Relaxed structures from a DFT study of Cu(acac)2 adsorbed on Al-terminated θ-CuAl2(001) precovered with 16.4 H per nm²

They can include metastable forms and reference structures, such as a clean host or a free molecule. Learned potentials proposed many of the starting structures, and made any amorphous part.

A slab (Al80Cu30H30), relaxed in rev-vdW-DF2 with the first 60 atoms held:
140
Lattice="13.5152 0 0 0 13.5152 0 0 0 22.5" pbc="T T F"
Al 2.275 0.068 6
Al 5.474 0.428 6
Al 13.447 2.275 6
Al 3.131 2.635 6
Al 7.681 2.771 6
Al 10.88 3.131 6
Al 5.338 4.978 6
Al 8.537 5.338 6
Al 13.087 5.474 6
Al 2.771 5.834 6
Al 10.744 7.681 6
Al 0.428 8.041 6
Al 4.978 8.177 6
Al 8.177 8.537 6
Al 2.635 10.384 6
Al 5.834 10.744 6
Al 10.384 10.88 6
Al 0.068 11.24 6
Al 8.041 13.087 6
Al 11.24 13.447 6
Cu 0 0 7.218
Cu 9.461 1.352 7.218
Cu 5.406 2.703 7.218
Cu 1.352 4.055 7.218
Cu 10.812 5.406 7.218
Cu 6.758 6.758 7.218
Cu 2.703 8.109 7.218
Cu 12.164 9.461 7.218
Cu 8.109 10.812 7.218
Cu 4.055 12.164 7.218
Al 3.987 0.924 8.435
Al 7.186 1.284 8.435
Al 11.736 1.419 8.435
Al 1.419 1.779 8.435
Al 9.393 3.627 8.435
Al 12.591 3.987 8.435
Al 3.627 4.122 8.435
Al 6.826 4.482 8.435
Al 1.284 6.33 8.435
Al 4.482 6.69 8.435
Al 9.033 6.826 8.435
Al 12.232 7.186 8.435
Al 6.69 9.033 8.435
Al 9.889 9.393 8.435
Al 0.924 9.529 8.435
Al 4.122 9.889 8.435
Al 12.096 11.736 8.435
Al 1.779 12.096 8.435
Al 6.33 12.232 8.435
Al 9.529 12.591 8.435
Cu 0 0 9.653
Cu 9.461 1.352 9.653
Cu 5.406 2.703 9.653
Cu 1.352 4.055 9.653
Cu 10.812 5.406 9.653
Cu 6.758 6.758 9.653
Cu 2.703 8.109 9.653
Cu 12.164 9.461 9.653
Cu 8.109 10.812 9.653
Cu 4.055 12.164 9.653
Al 11.189 13.373 10.716
Al 2.311 0.147 10.752
Al 13.477 2.33 10.831
Al 3.107 2.649 10.832
Al 7.693 2.811 10.804
Al 5.814 10.655 10.805
Al 10.393 10.854 10.836
Al 5.436 0.425 10.875
Al 5.33 4.96 10.869
Al 8.579 5.374 10.879
Al 13.081 5.48 10.869
Al 2.734 5.857 10.902
Al 10.727 7.686 10.862
Al 0.438 8.047 10.873
Al 4.951 8.079 10.897
Al 8.085 8.545 10.887
Al 2.642 10.336 10.856
Al 13.465 11.223 10.911
Al 8.024 13.077 10.888
Al 10.707 3.23 10.96
Cu 0.003 0.02 12.046
Cu 9.466 1.294 12.114
Cu 5.377 2.666 12.112
Cu 1.332 4.095 12.142
Cu 10.816 5.482 12.117
Cu 6.737 6.604 12.134
Cu 12.156 9.388 12.139
Cu 8.113 10.828 12.114
Cu 4.034 12.144 12.104
Cu 2.732 8.107 12.171
Al 1.717 11.982 12.837
Al 11.767 1.551 12.86
Al 7.147 1.344 13.106
Al 3.651 4.03 13.129
H 7.456 7.669 13.06
Al 9.819 9.419 13.1
Al 6.227 12.156 13.111
Al 4.066 0.827 13.385
Al 12.619 4.292 13.383
Al 6.567 4.448 13.44
Al 0.843 9.213 13.407
Al 3.913 9.979 13.423
Al 9.421 12.628 13.357
H 13.021 0.379 13.513
H 8.271 4.079 13.49
Al 1.621 6.269 13.496
Al 8.933 6.416 13.495
H 0.007 6.764 13.507
Al 4.648 7.023 13.476
Al 11.896 7.227 13.506
H 5.52 9.274 13.482
H 2.387 1.208 13.591
H 11.093 12.269 13.563
H 4.037 5.448 13.895
H 9.479 8.022 13.924
H 12.14 2.696 14.003
H 1.34 10.847 13.999
H 6.748 13.489 14.02
Al 1.623 2.643 14.105
Al 9.178 2.767 14.055
Al 7.008 9.81 14.077
Al 11.854 10.842 14.089
H 7.674 2.043 14.608
H 3.163 3.286 14.626
H 10.324 10.188 14.595
H 6.22 11.284 14.613
H 4.557 0.692 14.907
H 12.816 4.845 14.879
H 0.657 8.678 14.908
H 8.927 12.777 14.881
H 6.113 4.511 14.972
H 1.999 5.969 15.019
H 8.621 5.959 14.991
H 4.898 7.481 14.986
H 11.517 7.533 15.027
H 3.556 10.164 14.969
H 10.044 3.079 15.344
H 0.758 2.314 15.391
H 7.586 9.114 15.379
H 12.713 11.193 15.375

A slab (Al80Cu30H30), relaxed in rev-vdW-DF2 with the first 60 atoms held:
140
Lattice="13.5152 0 0 0 13.5152 0 0 0 22.5" pbc="T T F"
Al 2.275 0.068 6
Al 5.474 0.428 6
Al 13.447 2.275 6
Al 3.131 2.635 6
Al 7.681 2.771 6
Al 10.88 3.131 6
Al 5.338 4.978 6
Al 8.537 5.338 6
Al 13.087 5.474 6
Al 2.771 5.834 6
Al 10.744 7.681 6
Al 0.428 8.041 6
Al 4.978 8.177 6
Al 8.177 8.537 6
Al 2.635 10.384 6
Al 5.834 10.744 6
Al 10.384 10.88 6
Al 0.068 11.24 6
Al 8.041 13.087 6
Al 11.24 13.447 6
Cu 0 0 7.218
Cu 9.461 1.352 7.218
Cu 5.406 2.703 7.218
Cu 1.352 4.055 7.218
Cu 10.812 5.406 7.218
Cu 6.758 6.758 7.218
Cu 2.703 8.109 7.218
Cu 12.164 9.461 7.218
Cu 8.109 10.812 7.218
Cu 4.055 12.164 7.218
Al 3.987 0.924 8.435
Al 7.186 1.284 8.435
Al 11.736 1.419 8.435
Al 1.419 1.779 8.435
Al 9.393 3.627 8.435
Al 12.591 3.987 8.435
Al 3.627 4.122 8.435
Al 6.826 4.482 8.435
Al 1.284 6.33 8.435
Al 4.482 6.69 8.435
Al 9.033 6.826 8.435
Al 12.232 7.186 8.435
Al 6.69 9.033 8.435
Al 9.889 9.393 8.435
Al 0.924 9.529 8.435
Al 4.122 9.889 8.435
Al 12.096 11.736 8.435
Al 1.779 12.096 8.435
Al 6.33 12.232 8.435
Al 9.529 12.591 8.435
Cu 0 0 9.653
Cu 9.461 1.352 9.653
Cu 5.406 2.703 9.653
Cu 1.352 4.055 9.653
Cu 10.812 5.406 9.653
Cu 6.758 6.758 9.653
Cu 2.703 8.109 9.653
Cu 12.164 9.461 9.653
Cu 8.109 10.812 9.653
Cu 4.055 12.164 9.653
Al 2.306 0.158 10.725
Al 3.11 2.655 10.837
Al 7.697 2.808 10.8
Al 10.797 3.153 10.793
Al 10.789 7.657 10.836
Al 0.417 7.984 10.812
Al 8.095 8.543 10.849
Al 5.828 10.658 10.796
Al 10.406 10.92 10.766
Al 11.19 13.41 10.755
Al 5.452 0.419 10.859
Al 0.027 2.294 10.86
Al 5.329 4.954 10.879
Al 8.547 5.335 10.872
Al 13.092 5.454 10.856
Al 2.761 5.841 10.888
Al 4.974 8.101 10.882
Al 2.665 10.358 10.858
Al 0.035 11.229 10.883
Al 8.034 13.069 10.884
Cu 9.45 1.32 12.12
Cu 5.359 2.668 12.112
Cu 10.798 5.421 12.065
Cu 6.735 6.599 12.132
Cu 2.774 8.085 12.138
Cu 12.19 9.433 12.111
Cu 8.149 10.802 12.114
Cu 4.078 12.138 12.1
Cu 13.435 13.474 12.113
Cu 1.317 4.114 12.157
Al 11.742 1.702 12.833
Al 9.876 9.235 12.852
Al 1.802 12.092 12.868
Al 7.116 1.323 13.068
Al 3.638 4.036 13.147
H 7.411 7.646 13.128
Al 1.02 9.418 13.1
Al 6.257 12.126 13.11
Al 4.084 0.814 13.38
Al 6.609 4.422 13.423
Al 1.538 6.331 13.425
Al 8.923 6.493 13.442
Al 3.989 9.959 13.408
Al 12.343 11.529 13.422
Al 9.313 12.643 13.365
H 12.963 0.57 13.526
Al 12.707 4.434 13.512
H 13.317 6.692 13.544
Al 4.643 6.974 13.462
H 5.586 9.262 13.49
H 2.388 1.157 13.563
H 8.312 4.024 13.56
H 10.995 5.254 13.597
H 10.905 12.308 13.747
H 3.982 5.443 13.947
H 12.072 2.859 13.977
H 9.544 8.063 13.988
H 1.432 10.868 13.991
H 6.684 13.494 14.006
Al 1.611 2.583 14.056
Al 12.499 8.08 14.119
Al 7.081 9.797 14.09
Al 9.118 2.652 14.157
H 7.589 1.984 14.62
H 3.131 3.253 14.619
H 0.512 8.756 14.628
H 6.262 11.267 14.613
H 4.531 0.701 14.917
H 6.121 4.545 14.943
H 8.716 5.976 14.935
H 3.584 10.136 14.945
H 12.819 11.309 14.939
H 8.773 12.804 14.875
H 12.998 4.819 15.037
H 1.924 6.169 14.968
H 4.886 7.481 14.957
H 0.713 2.251 15.32
H 11.631 7.794 15.413
H 7.622 9.118 15.415
H 9.972 2.921 15.464

A slab (Al80Cu30H30), relaxed in rev-vdW-DF2 with the first 60 atoms held:
140
Lattice="13.5152 0 0 0 13.5152 0 0 0 22.5" pbc="T T F"
Al 2.275 0.068 6
Al 5.474 0.428 6
Al 13.447 2.275 6
Al 3.131 2.635 6
Al 7.681 2.771 6
Al 10.88 3.131 6
Al 5.338 4.978 6
Al 8.537 5.338 6
Al 13.087 5.474 6
Al 2.771 5.834 6
Al 10.744 7.681 6
Al 0.428 8.041 6
Al 4.978 8.177 6
Al 8.177 8.537 6
Al 2.635 10.384 6
Al 5.834 10.744 6
Al 10.384 10.88 6
Al 0.068 11.24 6
Al 8.041 13.087 6
Al 11.24 13.447 6
Cu 0 0 7.218
Cu 9.461 1.352 7.218
Cu 5.406 2.703 7.218
Cu 1.352 4.055 7.218
Cu 10.812 5.406 7.218
Cu 6.758 6.758 7.218
Cu 2.703 8.109 7.218
Cu 12.164 9.461 7.218
Cu 8.109 10.812 7.218
Cu 4.055 12.164 7.218
Al 3.987 0.924 8.435
Al 7.186 1.284 8.435
Al 11.736 1.419 8.435
Al 1.419 1.779 8.435
Al 9.393 3.627 8.435
Al 12.591 3.987 8.435
Al 3.627 4.122 8.435
Al 6.826 4.482 8.435
Al 1.284 6.33 8.435
Al 4.482 6.69 8.435
Al 9.033 6.826 8.435
Al 12.232 7.186 8.435
Al 6.69 9.033 8.435
Al 9.889 9.393 8.435
Al 0.924 9.529 8.435
Al 4.122 9.889 8.435
Al 12.096 11.736 8.435
Al 1.779 12.096 8.435
Al 6.33 12.232 8.435
Al 9.529 12.591 8.435
Cu 0 0 9.653
Cu 9.461 1.352 9.653
Cu 5.406 2.703 9.653
Cu 1.352 4.055 9.653
Cu 10.812 5.406 9.653
Cu 6.758 6.758 9.653
Cu 2.703 8.109 9.653
Cu 12.164 9.461 9.653
Cu 8.109 10.812 9.653
Cu 4.055 12.164 9.653
Al 3.081 2.527 10.727
Al 7.698 2.802 10.807
Al 10.797 7.67 10.837
Al 0.409 8.001 10.817
Al 5.813 10.684 10.811
Al 10.43 11.004 10.758
Al 11.277 0.03 10.903
Al 5.434 0.422 10.87
Al 13.461 2.284 10.884
Al 10.788 3.124 10.892
Al 5.332 4.962 10.877
Al 8.539 5.351 10.876
Al 13.057 5.428 10.855
Al 2.722 5.862 10.874
Al 4.962 8.122 10.894
Al 8.077 8.551 10.854
Al 2.655 10.386 10.868
Al 0.054 11.285 10.889
Al 8.043 13.079 10.882
Al 2.237 13.507 10.902
Cu 9.447 1.32 12.136
Cu 5.361 2.684 12.098
Cu 1.247 4.117 12.14
Cu 10.775 5.428 12.064
Cu 6.707 6.624 12.135
Cu 2.736 8.107 12.135
Cu 12.191 9.521 12.102
Cu 8.118 10.814 12.104
Cu 4.019 12.168 12.144
Cu 0.007 0.053 12.17
Al 9.876 9.275 12.83
Al 3.55 4.127 12.889
Al 7.125 1.373 13.102
H 7.397 7.654 13.139
Al 1.003 9.511 13.065
Al 6.228 12.13 13.117
Al 11.65 1.181 13.418
Al 1.096 1.966 13.443
Al 1.466 6.334 13.432
Al 8.911 6.519 13.443
Al 3.948 9.982 13.424
Al 9.274 12.655 13.413
Al 4.209 0.854 13.455
H 8.242 4.089 13.481
Al 6.535 4.451 13.452
Al 4.569 6.941 13.459
H 5.544 9.274 13.511
Al 12.419 11.708 13.457
Al 1.889 12.481 13.464
H 12.013 2.827 13.634
Al 12.689 4.386 13.571
H 11.029 5.286 13.589
H 13.27 6.755 13.567
H 2.726 1.616 13.717
H 10.777 11.97 13.66
H 1.41 10.895 13.909
H 3.991 5.328 13.969
H 9.541 8.091 13.959
H 6.786 13.48 13.971
Al 9.129 2.779 14.091
Al 12.5 8.18 14.133
Al 7.054 9.802 14.083
H 7.628 2.057 14.627
H 0.529 8.81 14.599
H 6.24 11.277 14.619
H 11.418 0.587 14.891
H 0.532 2.171 14.927
H 8.717 5.989 14.932
H 8.76 12.774 14.928
H 2.119 13.07 14.936
H 4.778 0.759 14.95
H 6.131 4.561 14.991
H 1.93 6.244 14.958
H 4.825 7.45 14.951
H 3.526 10.143 14.958
H 12.831 11.344 14.964
H 12.947 4.809 15.085
H 10.015 3.17 15.343
H 11.626 7.914 15.427
H 7.613 9.117 15.397

A slab (Al80Cu30H30), relaxed in rev-vdW-DF2 with the first 60 atoms held:
140
Lattice="13.5152 0 0 0 13.5152 0 0 0 22.5" pbc="T T F"
Al 2.275 0.068 6
Al 5.474 0.428 6
Al 13.447 2.275 6
Al 3.131 2.635 6
Al 7.681 2.771 6
Al 10.88 3.131 6
Al 5.338 4.978 6
Al 8.537 5.338 6
Al 13.087 5.474 6
Al 2.771 5.834 6
Al 10.744 7.681 6
Al 0.428 8.041 6
Al 4.978 8.177 6
Al 8.177 8.537 6
Al 2.635 10.384 6
Al 5.834 10.744 6
Al 10.384 10.88 6
Al 0.068 11.24 6
Al 8.041 13.087 6
Al 11.24 13.447 6
Cu 0 0 7.218
Cu 9.461 1.352 7.218
Cu 5.406 2.703 7.218
Cu 1.352 4.055 7.218
Cu 10.812 5.406 7.218
Cu 6.758 6.758 7.218
Cu 2.703 8.109 7.218
Cu 12.164 9.461 7.218
Cu 8.109 10.812 7.218
Cu 4.055 12.164 7.218
Al 3.987 0.924 8.435
Al 7.186 1.284 8.435
Al 11.736 1.419 8.435
Al 1.419 1.779 8.435
Al 9.393 3.627 8.435
Al 12.591 3.987 8.435
Al 3.627 4.122 8.435
Al 6.826 4.482 8.435
Al 1.284 6.33 8.435
Al 4.482 6.69 8.435
Al 9.033 6.826 8.435
Al 12.232 7.186 8.435
Al 6.69 9.033 8.435
Al 9.889 9.393 8.435
Al 0.924 9.529 8.435
Al 4.122 9.889 8.435
Al 12.096 11.736 8.435
Al 1.779 12.096 8.435
Al 6.33 12.232 8.435
Al 9.529 12.591 8.435
Cu 0 0 9.653
Cu 9.461 1.352 9.653
Cu 5.406 2.703 9.653
Cu 1.352 4.055 9.653
Cu 10.812 5.406 9.653
Cu 6.758 6.758 9.653
Cu 2.703 8.109 9.653
Cu 12.164 9.461 9.653
Cu 8.109 10.812 9.653
Cu 4.055 12.164 9.653
Al 2.32 0.182 10.749
Al 11.156 13.38 10.727
Al 13.482 2.332 10.836
Al 7.692 2.812 10.803
Al 5.843 10.651 10.815
Al 10.339 10.832 10.846
Al 5.424 0.428 10.882
Al 3.121 2.696 10.899
Al 5.346 4.956 10.877
Al 8.581 5.369 10.872
Al 13.086 5.499 10.857
Al 2.742 5.848 10.9
Al 10.72 7.678 10.863
Al 4.957 8.046 10.943
Al 0.435 8.062 10.854
Al 8.075 8.544 10.888
Al 2.921 10.25 10.909
Al 8.014 13.075 10.89
Al 10.709 3.231 10.951
Al 13.097 11.351 11.055
H 1.309 10.85 11.409
Cu 0.01 0.066 12.069
Cu 9.455 1.302 12.115
Cu 5.369 2.662 12.115
Cu 1.314 4.089 12.124
Cu 10.81 5.477 12.115
Cu 6.754 6.602 12.131
Cu 8.108 10.818 12.133
Cu 4.044 12.141 12.131
Cu 2.702 8.077 12.17
Cu 12.135 9.339 12.156
Al 1.707 11.987 12.814
Al 11.749 1.577 12.872
Al 7.142 1.364 13.12
Al 9.823 9.421 13.145
Al 6.224 12.142 13.145
Al 3.685 4.179 13.202
H 7.41 7.584 13.177
Al 4.1 0.843 13.399
Al 12.624 4.287 13.36
Al 4.514 6.711 13.423
Al 9.405 12.636 13.361
H 13.001 0.446 13.527
H 8.227 4.103 13.478
Al 6.487 4.448 13.46
Al 1.646 6.18 13.491
Al 8.926 6.395 13.518
H 0.066 6.882 13.537
Al 11.89 7.171 13.538
Al 0.805 9.046 13.476
H 5.495 9.254 13.51
Al 3.888 9.897 13.49
H 11.077 12.292 13.547
H 2.413 1.178 13.608
H 1.334 10.735 13.841
H 9.459 8.017 13.936
H 12.128 2.726 14.014
Al 9.165 2.815 14.038
Al 11.885 10.881 14.043
H 6.763 13.489 14.017
Al 1.662 2.64 14.064
Al 6.989 9.773 14.079
H 7.679 2.061 14.614
H 3.167 3.332 14.631
H 10.362 10.213 14.609
H 6.23 11.262 14.636
H 12.811 4.926 14.826
H 4.595 0.73 14.921
H 4.796 7.341 14.872
H 8.924 12.776 14.887
H 6.134 4.53 15.02
H 2.029 5.907 15.024
H 8.672 5.938 15.023
H 0.622 8.723 15.03
H 3.501 10.142 15.016
H 11.484 7.474 15.051
H 0.759 2.334 15.331
H 10.046 3.112 15.32
H 12.769 11.251 15.305
H 7.559 9.072 15.383

A slab (Al80C10Cu31H44O4), relaxed in rev-vdW-DF2 with the first 60 atoms held:
169
Lattice="13.5152 0 0 0 13.5152 0 0 0 25" pbc="T T F"
Al 2.275 0.068 6
Al 5.474 0.428 6
Al 13.447 2.275 6
Al 3.131 2.635 6
Al 7.681 2.771 6
Al 10.88 3.131 6
Al 5.338 4.978 6
Al 8.537 5.338 6
Al 13.087 5.474 6
Al 2.771 5.834 6
Al 10.744 7.681 6
Al 0.428 8.041 6
Al 4.978 8.177 6
Al 8.177 8.537 6
Al 2.635 10.384 6
Al 5.834 10.744 6
Al 10.384 10.88 6
Al 0.068 11.24 6
Al 8.041 13.087 6
Al 11.24 13.447 6
Cu 0 0 7.218
Cu 9.461 1.352 7.218
Cu 5.406 2.703 7.218
Cu 1.352 4.055 7.218
Cu 10.812 5.406 7.218
Cu 6.758 6.758 7.218
Cu 2.703 8.109 7.218
Cu 12.164 9.461 7.218
Cu 8.109 10.812 7.218
Cu 4.055 12.164 7.218
Al 3.987 0.924 8.435
Al 7.186 1.284 8.435
Al 11.736 1.419 8.435
Al 1.419 1.779 8.435
Al 9.393 3.627 8.435
Al 12.591 3.987 8.435
Al 3.627 4.122 8.435
Al 6.826 4.482 8.435
Al 1.284 6.33 8.435
Al 4.482 6.69 8.435
Al 9.033 6.826 8.435
Al 12.232 7.186 8.435
Al 6.69 9.033 8.435
Al 9.889 9.393 8.435
Al 0.924 9.529 8.435
Al 4.122 9.889 8.435
Al 12.096 11.736 8.435
Al 1.779 12.096 8.435
Al 6.33 12.232 8.435
Al 9.529 12.591 8.435
Cu 0 0 9.653
Cu 9.461 1.352 9.653
Cu 5.406 2.703 9.653
Cu 1.352 4.055 9.653
Cu 10.812 5.406 9.653
Cu 6.758 6.758 9.653
Cu 2.703 8.109 9.653
Cu 12.164 9.461 9.653
Cu 8.109 10.812 9.653
Cu 4.055 12.164 9.653
Al 5.509 0.436 10.813
Al 2.79 5.803 10.817
Al 8.244 8.476 10.818
Al 2.613 10.387 10.822
Al 8.07 13.083 10.834
Al 11.235 13.408 10.83
Al 2.261 0.063 10.872
Al 0.183 2.193 10.879
Al 3.152 2.665 10.86
Al 7.665 2.82 10.85
Al 10.627 3.219 10.882
Al 5.371 4.958 10.866
Al 8.554 5.41 10.864
Al 13.11 5.479 10.86
Al 10.807 7.666 10.858
Al 0.416 8.057 10.87
Al 10.417 10.855 10.869
Al 0.046 11.24 10.862
Al 4.856 7.841 11.032
Al 5.921 11.108 10.969
H 12.145 2.662 11.327
H 5.454 9.494 11.396
Cu 9.42 1.326 12.117
Cu 5.402 2.737 12.144
Cu 1.385 4.046 12.146
Cu 6.798 6.721 12.103
Cu 2.625 8.147 12.117
Cu 12.15 9.439 12.149
Cu 8.217 10.736 12.112
Cu 3.932 12.177 12.12
Cu 10.918 5.409 12.152
Cu 13.504 13.489 12.157
H 6.783 10.921 12.824
Al 4.013 0.974 13.072
Al 6.656 8.995 13.064
H 9.769 5.65 13.247
Al 1.429 6.251 13.17
Al 7.111 1.423 13.269
Al 11.679 1.065 13.354
Al 9.657 3.718 13.399
Al 3.512 3.893 13.438
Al 12.782 4.314 13.425
Al 6.471 4.647 13.423
H 4.312 5.427 13.45
Al 9.995 9.626 13.416
Al 3.616 10.034 13.418
Al 12.416 11.57 13.399
Al 9.213 12.54 13.393
Al 1.046 1.91 13.457
H 12.196 2.688 13.506
Al 11.876 7.305 13.461
Al 0.734 9.177 13.474
H 1.455 10.742 13.544
Al 1.781 12.426 13.471
H 9.537 7.965 13.576
H 6.795 13.259 13.562
H 8.06 4.017 13.749
H 10.863 12.279 13.736
H 13.499 6.747 13.844
H 5.257 9.505 13.771
H 2.642 1.411 13.912
Al 3.892 7.01 13.878
Al 5.379 12.411 14.017
Al 8.18 7.067 14.063
Cu 9.394 1.381 14.46
H 4.736 0.433 14.599
H 2.394 6.26 14.595
H 7.44 8.625 14.569
H 10.158 10.097 14.943
H 12.939 11.418 14.913
H 0.554 2.07 14.978
H 3.386 3.522 14.996
H 6.046 4.739 14.969
H 12.825 4.692 14.983
H 11.408 7.371 14.994
H 0.666 8.74 15.012
H 3.274 10.138 14.984
H 2.027 12.842 15.005
O 7.339 1.782 15.091
O 10.123 3.335 15.148
O 11.444 0.847 15.178
H 4.708 7.48 15.16
O 8.785 12.878 15.168
H 5.748 11.518 15.279
H 8.418 6.334 15.453
C 11.894 1.281 16.331
C 6.908 1.368 16.264
C 10.779 3.533 16.268
H 10.88 5.661 16.256
H 7.951 10.565 16.311
C 8.124 12.681 16.279
H 5.09 2.471 16.374
H 0.118 0.07 16.495
C 7.272 0.139 16.822
C 11.581 2.543 16.846
C 10.572 4.848 16.934
C 6.004 2.315 16.974
H 6.483 3.305 17.039
C 8.337 11.372 16.957
C 12.734 0.31 17.088
H 9.497 5 17.129
H 9.414 11.177 17.077
H 12.185 12.877 17.203
H 12.027 2.792 17.808
H 6.824 13.412 17.785
H 11.138 4.925 17.869
H 7.829 11.325 17.927
H 5.73 1.959 17.974
H 13.033 0.695 18.069

A slab (Al80C10Cu31H44O4), relaxed in rev-vdW-DF2 with the first 60 atoms held:
169
Lattice="13.5152 0 0 0 13.5152 0 0 0 25" pbc="T T F"
Al 2.275 0.068 6
Al 5.474 0.428 6
Al 13.447 2.275 6
Al 3.131 2.635 6
Al 7.681 2.771 6
Al 10.88 3.131 6
Al 5.338 4.978 6
Al 8.537 5.338 6
Al 13.087 5.474 6
Al 2.771 5.834 6
Al 10.744 7.681 6
Al 0.428 8.041 6
Al 4.978 8.177 6
Al 8.177 8.537 6
Al 2.635 10.384 6
Al 5.834 10.744 6
Al 10.384 10.88 6
Al 0.068 11.24 6
Al 8.041 13.087 6
Al 11.24 13.447 6
Cu 0 0 7.218
Cu 9.461 1.352 7.218
Cu 5.406 2.703 7.218
Cu 1.352 4.055 7.218
Cu 10.812 5.406 7.218
Cu 6.758 6.758 7.218
Cu 2.703 8.109 7.218
Cu 12.164 9.461 7.218
Cu 8.109 10.812 7.218
Cu 4.055 12.164 7.218
Al 3.987 0.924 8.435
Al 7.186 1.284 8.435
Al 11.736 1.419 8.435
Al 1.419 1.779 8.435
Al 9.393 3.627 8.435
Al 12.591 3.987 8.435
Al 3.627 4.122 8.435
Al 6.826 4.482 8.435
Al 1.284 6.33 8.435
Al 4.482 6.69 8.435
Al 9.033 6.826 8.435
Al 12.232 7.186 8.435
Al 6.69 9.033 8.435
Al 9.889 9.393 8.435
Al 0.924 9.529 8.435
Al 4.122 9.889 8.435
Al 12.096 11.736 8.435
Al 1.779 12.096 8.435
Al 6.33 12.232 8.435
Al 9.529 12.591 8.435
Cu 0 0 9.653
Cu 9.461 1.352 9.653
Cu 5.406 2.703 9.653
Cu 1.352 4.055 9.653
Cu 10.812 5.406 9.653
Cu 6.758 6.758 9.653
Cu 2.703 8.109 9.653
Cu 12.164 9.461 9.653
Cu 8.109 10.812 9.653
Cu 4.055 12.164 9.653
Al 5.511 0.439 10.81
Al 8.249 8.479 10.821
Al 2.62 10.375 10.841
Al 8.081 13.091 10.835
Al 11.243 13.42 10.838
Al 2.264 0.058 10.869
Al 0.197 2.195 10.888
Al 3.15 2.673 10.866
Al 7.665 2.836 10.853
Al 10.63 3.224 10.876
Al 5.33 4.965 10.853
Al 8.536 5.433 10.896
Al 13.123 5.482 10.86
Al 2.734 5.833 10.877
Al 10.817 7.671 10.862
Al 4.893 7.973 10.894
Al 0.443 8.066 10.871
Al 10.435 10.866 10.857
Al 0.054 11.242 10.865
Al 5.939 11.145 10.98
H 12.152 2.67 11.317
H 5.493 9.536 11.399
Cu 9.428 1.335 12.119
Cu 5.403 2.721 12.136
Cu 10.912 5.422 12.14
Cu 6.721 6.747 12.131
Cu 2.681 8.101 12.146
Cu 12.176 9.444 12.142
Cu 8.251 10.755 12.107
Cu 3.931 12.166 12.123
Cu 1.398 4.06 12.156
Cu 13.51 13.491 12.16
H 6.809 10.975 12.813
Al 4.021 0.958 13.079
Al 6.763 9.049 13.097
H 9.742 5.676 13.216
Al 7.12 1.412 13.262
Al 11.701 1.103 13.352
Al 9.688 3.716 13.401
Al 12.809 4.379 13.417
Al 6.488 4.6 13.391
Al 1.658 6.223 13.444
Al 10.028 9.634 13.413
Al 3.618 10.009 13.44
Al 12.443 11.564 13.416
Al 9.246 12.554 13.39
Al 1.041 1.931 13.464
H 12.207 2.731 13.502
Al 3.514 3.832 13.481
H 4.155 5.406 13.544
Al 4.545 7.061 13.488
Al 11.925 7.312 13.461
Al 0.781 9.13 13.456
Al 1.789 12.418 13.475
H 0.006 6.668 13.599
H 9.576 7.972 13.556
H 1.435 10.729 13.564
H 6.8 13.255 13.563
H 8.089 4.04 13.746
H 5.29 9.486 13.723
H 10.885 12.275 13.736
H 2.616 1.344 13.884
Al 8.239 7.037 14.017
Al 5.388 12.394 14.015
Cu 9.409 1.393 14.462
H 4.744 0.417 14.602
H 7.517 8.619 14.575
H 6.03 4.718 14.925
H 10.174 10.092 14.944
H 12.939 11.425 14.938
H 0.564 2.074 14.99
H 3.427 3.352 15.01
H 12.825 4.729 14.98
H 2.171 6.037 14.953
H 11.442 7.366 14.987
H 4.832 7.467 15.007
H 0.598 8.669 14.978
H 3.302 10.159 15.004
H 2.034 12.82 15.012
O 7.347 1.785 15.082
O 11.458 0.869 15.174
O 10.135 3.357 15.156
O 8.804 12.889 15.163
H 5.774 11.505 15.275
H 8.421 6.298 15.412
C 11.913 1.302 16.326
C 6.924 1.375 16.259
C 10.802 3.556 16.269
H 10.901 5.683 16.257
H 7.971 10.573 16.299
C 8.141 12.689 16.271
H 5.106 2.476 16.386
H 0.126 0.073 16.486
C 7.288 0.145 16.816
C 11.608 2.565 16.841
C 10.598 4.87 16.938
C 8.354 11.379 16.948
C 6.028 2.325 16.975
H 6.506 3.317 17.026
C 12.749 0.327 17.083
H 9.525 5.019 17.141
H 9.431 11.185 17.069
H 12.19 12.901 17.207
H 12.061 2.814 17.8
H 6.843 13.419 17.78
H 11.173 4.947 17.868
H 7.842 11.328 17.916
H 5.768 1.976 17.98
H 13.057 0.714 18.061
